| formula | symmetry | method | compression modulus [GPa] |
|---|---|---|---|
| LiTlMoF6 | P312 | PBEsol | 28 |
| Ca2PtInN | P4/mmm | HSE06 | 76 |
| ordered InP0.5Sb0.5 | C2/m | PBEsol | 66 |
| ZrPdSi | F-43m | PBEsol | 153 |
| TiV5 | C2/m | MACE-MPA-0 (machine-learned potential) | 136 |
| La4PdAg3 | P4/mmm | PBEsol | 62 |
| Hg4MgS5 | R3m | PBEsol | 59 |
| Sr2LaAgF8 | I4/mmm | PBEsol | 73 |
| MoRu4Co | R3 | PET-OMat-S (machine-learned potential) | 275 |
| PtAu3Al8 | Pm-3m | HSE06 | 118 |
| TiSn3C4 | R3m | PET-OMat-S (machine-learned potential) | 129 |
| TaNi5 | Cmmm | PBEsol | 237 |
| ZrPd2In | P63/mmc | PET-OMAD-S (machine-learned potential) | 141 |
| Hf2RuCu | Fm-3m | HSE06 | 168 |
| ordered In0.75Ga0.25As0.75Sb0.25 | Pm | PBEsol | 53 |
| ordered Mg2.5Cd0.5Ir2Ag | I4/mmm | PBEsol | 122 |
| SrRh2B2N | I4/mmm | HSE06 | 189 |
| ordered Rb0.5Na0.5SnCl3 | R3 | PET-MAD-S 1.6 (machine-learned potential) | 7 |
| ordered Cr3Al0.5Ga0.5N | Fm-3m | PBEsol | 260 |
| Sc2CdSi2 | P4/mbm | PET-OMAD-S (machine-learned potential) | 93 |
| NbTiSi | I4/mmm | PBEsol | 176 |
| Ag2ZnSnS4 | I-42m | PET-OMAD-S (machine-learned potential) | 64 |
| MgCd4ZnO6 | Pm | PBEsol0 | 98 |
| Mo3Rh2Cu3 | P-4m2 | PBEsol | 238 |
| ZrAgInSn | Pmmm | PBEsol | 100 |
| ordered InP0.2As0.8 | Imm2 | PBEsol | 58 |
| B3N2P | I-4m2 | PBEsol | 275 |
| Mo6AgNi | Pm-3 | MACE-MPA-0 (machine-learned potential) | 281 |
| CaY2Zn2Au | I4mm | PBEsol | 61 |
| ZnInGa | P4/nmm | HSE06 | 51 |
| Nb2WZn | P4/mmm | PET-OMat-S (machine-learned potential) | 172 |
| Cu3Au-type Cu3Pt | - | PET-OMAD-S (machine-learned potential) | 185 |